First-principles data

[r2SCAN] glassy InGaZnO4, In atom (bonded to 6 O; 3.43 Å from the defect) at interstitial H (charge +1; as a hydroxyl; nearest metals Ga at 2.3 Å, Zn at 2.6 Å, In at 2.8 Å, In at 2.9 Å and In at 3.0 Å) (remark: such values missed their lab check, which had only other elements; a learned potential made the glass; includes a lasting rearrangement of the glass): C_Q(¹¹⁵In) = 134 MHz, EFG asymmetry parameter η = 0.73